First-principles data

With B2GP-PLYP-D3(BJ)//ωB97X-D3(BJ), we obtain for gaseous SnMe(OMe)3 (name: trimethoxo(methyl)tin) (remark: not checked against measurements) a vertical ionization energy of 9.96 eV, a first adiabatic ionization energy of 9.01 eV, an EA_ad of 0.54 eV and a vertical electron detachment energy of the anion of 2.14 eV.